Calculated properties

formula	space group	system	theory	remark	result
LiS	P1̄	keeping the LiSe lattice	HSE06 hybrid DFT	-	calculated Eg^dir 3.219 eV
PtZrO₄	I4₁md	-	vdW-DF-C09	doubtful: it includes the strain energy of another functional's geometry	enthalpy of formation -2.20 eV atom⁻¹